Task: estimate the strained cells' levels (r2SCAN, without spin-orbit coupling) result for AuSbSe in Pca2$_1$.
Answer: conduction-band deformation potential 1.6 eV

Task: estimate the r2SCAN's bands fitted to HSE06's (with spin-orbit coupling) result for olivine-type Mg$_2$GeSe$_4$.
Answer: SOC-included HSE06 gap of the input bands 2.30 eV

Task: estimate the r²SCAN result for Li2SrCu2P2 in R-3m.
Answer: highest Γ-point phonon frequency without LO–TO splitting 392 cm-1, lowest optical phonon frequency 91 cm-1 and in-phase vibration frequency of Sr and its periodic replicas 114.1 cm-1

Task: estimate the BSE on r2SCAN result for ZnGe(PO$_4$)$_2$ in P3$_2$21 (element: P).
Answer: E$_{CBM}$ − E$_{peak}$ for the first P K-edge XANES peak (BSE) -0.7 eV and P K-edge linear dichroism 0.18 Mb

Q: What does r2SCAN+rVV10 give for CuSbS3 in P21/c?
A: The theoretical Kane parameter E$_p$ for the transition across the lowest direct bandgap is 0.31 eV.

Task: estimate the the bands' velocities (r2SCAN, with PBEsol's spin-orbit correction) result for Sc3Te2Se2 in C2/m (spin-orbit: if heavy).
Answer: ω$_p$ (r2SCAN + SOC correction, if any) 1.96 eV

Task: estimate the r²SCAN result for Cu$_2$PS$_4$ in I-4.
Answer: bulk elastic modulus 52 GPa

Q: What does Meep, on r2SCAN+U with the gap of HSE06 give for Na$_4$Ni$_5$O$_{10}$ in P-1?
A: The 193 nm extinction ratio as a wire-grid polarizer is 13.4 dB and the WGP transmission T (λ = 193 nm) is 25 %.

Q: What does r²SCAN give for GdScSi in I4/mmm?
A: The net spin moment is 2.7 μ_B/atom.

Q: What does r2SCAN+DMFT at 600 K with a fixed double counting give for MnFe$_2$B$_4$ in Immm?
A: The relative resistivity variation (assumed scattering rate 1/τ → 0.1/τ) is 16 %, the S²σ (paramagnetic, DMFT, T = 600 K) is 0.0 μW/(cm K²) and the paramagnetic DMFT electronic thermal conductivity at 600 K is 12.2 W/m·K.

Task: estimate the r2SCAN+rVV10 result for the (01-12) surface plane of SnH$_6$S$_2$Cl$_6$ in P321 (remark: perhaps lowered by a distortion).
Answer: E$_{surf}$ 0.1 J/m2

Q: What does r²SCAN give for Nd$_2$O$_2$Se in P-3m1?
A: The calculated density is 6.78 g/cc and the energy relative to competing phases is -119 meV atom⁻¹.

Task: estimate the r2SCAN+U with the gap of HSE06, with independent particles result for SrMn(SeO$_3$)$_2$ in P2$_1$/c.
Answer: thin-film extinction coefficient (k) at λ = 248 nm 0.07 and thin-film refractive index (n) at λ = 248 nm 2.09

Task: estimate the r2SCAN+U result for Gd$_2$CuO$_4$ in I4/mmm.
Answer: bulk elastic modulus 157 GPa

Task: estimate the evGW0 result for chalcopyrite LiInSe2 in I-42d.
Answer: theoretical E$_g$ 3.3 eV
In the lab, LiInSe2 (Pna21) shows a band gap of 2.86 eV.

Q: What does Boltzmann equation in r2SCAN give for HfGeO$_4$ in I4$_1$/amd (temperature: 300)?
A: The orientation-averaged phonon thermal conductivity at 300 K from r²SCAN Boltzmann transport calculations is 12.97 W/m·K, the r2SCAN phonon thermal conductivity κ$_{ph}$ in the direction of poorest heat conduction at 300 K is 12.3 W/m·K, the lattice thermal conductivity anisotropy ratio κ$_{max}$/κ$_{min}$ at 300 K (BTE, r2SCAN) is 1.17, the average phonon linewidth-to-frequency ratio at 300 K from the Boltzmann transport equation with r2SCAN is 1.40 % and the proportion of κ$_L$ due to wave-like phonon tunnelling at 300 K (Boltzmann equation, r2SCAN) is 3.00 %.

Q: What does r²SCAN give for NdCd$_6$ in I4/mmm?
A: The calculated density is 8.51 g/cc, the energy relative to competing phases is 63 meV atom⁻¹ and the density of states at the Fermi energy is 0.41 per eV per atom.

Q: What does Boltzmann equation in r2SCAN give for ScCrVSe$_4$ in Cm?
A: The proportion of κ$_L$ due to wave-like phonon tunnelling at 300 K (Boltzmann equation, r2SCAN) is 1.85 % and the average phonon linewidth-to-frequency ratio at 300 K from the Boltzmann transport equation with r2SCAN is 0.93 %.

Q: What does r²SCAN give for Hf$_2$CBi in P6$_3$/mmc (remark: with spin-orbit coupling)?
A: The energy relative to competing phases is 33 meV atom⁻¹.

Q: What does r²SCAN give for Mn$_3$Co$_4$Ga in P4/mmm?
A: The maximum local magnetic moment is 3.07 μ_B, the magnetic polarization J is 1.54 T, the abs((N_↑ − N_↓)/(N_↑ + N_↓)) at E$_F$ is 79 % and the energy of the lowest non-ferromagnetic order relative to the ferromagnetic state is 24 meV per magnetic atom.

Task: estimate the r2SCAN, static, by perturbation theory result for ScP$_3$O$_9$ in Cc.
Answer: largest static nonlinear optical coefficient d for parallel polarisations 0.92 pm/V and powder average of the second-order non-linear coefficient d at zero frequency 0.571 pm/V

Task: estimate the HSE result for Hg$_4$TeSe$_3$ in P-43m.
Answer: theoretical E$_g$ 0.0 eV

Q: What does r²SCAN give for NiMn2Te4 in Fd-3m?
A: The maximum local magnetic moment is 3.92 μ_B, the magnetic polarization J is 0.42 T, the abs((N_↑ − N_↓)/(N_↑ + N_↓)) at E$_F$ is 77 % and the energy of the lowest non-ferromagnetic order relative to the ferromagnetic state is 56 meV per magnetic atom.

Q: What does r2SCAN+rVV10 give for HgGeS in Pmmn?
A: The light transmittance τ$_v$ of a layer of thickness 10 nm under daylight illumination is 15 %, the plasmonic figure of merit −ε′/ε″ at 633 nm is 0.00, the reflectance at 633 nm is 51 %, the polarization-dependent reflectance difference (633 nm) is 10 points and the redness minus yellowness (a* − b*) is 0.4.